formula & space group & case & method & calculated band-gap energy [eV] \\
\hline
MnP-type PdGe & Pnma, No. 62 & under biaxial strain of -3.6% in the (001) plane & DFT-PBEsol & 0.00 \\